First-principles data

Formula  Method  Defect formation energy relative to the atom in c-Si [eV]  E_final − E_initial for the jump [eV]
silicon atom jump along Si(0)-Si(III)-O at the interface between Si(110) and SiO2 (model A, entry 8, with Si-Si distance 2.34 Å and Si-O-Si angle 134°)  HSE06 (VASP, on relaxed structures)  4.12  -0.682